DFT results

Formula	Space group	Theory	Remark	Result
CuScSSe	C2/m	vdW-DF3-opt1	-	mh* (harmonic average over directions) 0.345 m0
PbCs2Ge2Te4	C2/m	PBEsol	-	mh* (harmonic average over directions) 0.557 m0
Ru4SbAs3S4	P1	r2SCAN	-	mh* (harmonic average over directions) 1.105 m0; enthalpy of mixing ΔH_mix from the P21 end members RuAsS and RuSbS 30.72 meV per atom
GaAl2Li3O6	C2/m	r2SCAN	-	mh* (harmonic average over directions) 1.353 m0
gamma-silicon nitride	-	AM05	doubtful	mh* (harmonic average over directions) 0.764 m0
MgCa4Te3S2	Imm2	PBEsol	-	mh* (harmonic average over directions) 0.525 m0; highest zone-center phonon frequency of the computed cell 286.8 cm-1
HRhS2	Pmn21	r2SCAN+D3(BJ)	-	mh* (harmonic average over directions) 0.885 m0
Rb2TeSe2	Cmc21	PBEsol	-	mh* (harmonic average over directions) 0.464 m0; Voigt–Reuss–Hill shear modulus 12.13 GPa; Young's modulus (Voigt–Reuss–Hill average) 30.07 GPa; polycrystalline Poisson's ratio ν (Hill average) 0.239; polycrystalline longitudinal sound velocity 2.782 km/s